First-principles data

Formula; Space group; System; Theory; Electron affinity (EA) [eV]
magnesium telluride; P42/mnm, tetragonal; (110) facet, outermost layer a half-occupied layer of Mg2Te2, subsurface Mg, from the bulk band edges; r²SCAN+rVV10; 3.36